{"formula": "SrFeTeO6", "sg": "C2", "xc": "r2SCAN+U shifted to the HSE06 gap", "optical absorption coefficient for vertical transitions at a wavelength of 589 nm [per μm]": 10}